Formula	Space group	Method	Density [g/cm³]	Energy above competing phases [meV/atom]	Cohesive energy [eV/atom]	States at Fermi level [per eV per atom]
Au2RuMoO6	Pm	r2SCAN	7.27	127	4.66	0.24